First-principles data

- Si2CGe (R3m), (11-20) surface, 5.3 Å film: MACE-MPA-0 (machine-learned potential) E_surf 1.10 J/m^2
- nantokite (CuCl), (110) surface plane, 9.4 Å thick film: PBEsol E_surf 0.02 J/m^2
- In3AsSb2 (P3m1), (11-20) surface, 4.5 Å film: LDA (remark: doubtful: it includes the strain energy of another functional's geometry) E_surf 0.48 J/m^2
- CdTi2 (I4/mmm, tetragonal), (110) surface plane, 10.1 Å thick film: LDA (remark: doubtful: it includes the strain energy of another functional's geometry) E_surf 1.98 J/m^2
- ordered Hf0.5Ti0.5N (P-6m2, hexagonal), (11-20) surface plane, 9.0 Å thick film: LDA E_surf 3.17 J/m^2
- FeTeS (Pmn21), (100) surface, 5.4 Å film: LAK (remark: doubtful: it includes the strain energy of another functional's geometry) E_surf 1.04 J/m^2
- MoTiC (I-4m2, tetragonal), (100) surface plane, 8.5 Å thick film: LDA (remark: doubtful: it includes the strain energy of another functional's geometry) E_surf 2.55 J/m^2
- InScY2N4 (P4mm, tetragonal), (110) surface plane, 11.9 Å thick film: SCAN (remark: doubtful: it includes the strain energy of another functional's geometry) E_surf 1.01 J/m^2